Computed values

H2S at the α-quartz SiO2(0001) surface, F density 9.7 per nm², associative (non-dissociative) adsorption at 0.70 nm⁻² by RPBE-D3//r²SCAN+rVV10 (remark: not checked against measurements) → adsorption energy (negative if bound) -0.17 eV